First-principles data

Formula, Space group, Theory, Electron DOS effective mass [m_e], Effective density of states in the conduction band at room temperature [per cm³], ΔE to next CB [eV], mh [m_e], Effective hole mass for density of states calculations [m_e], VB effective density of states at room temperature [per cm³]
tetragonal SrGa₂Te₄, I4/m, r2SCAN+rVV10, 0.28, 3.8e+18, 2.10, 0.42, 0.61, 1.2e+19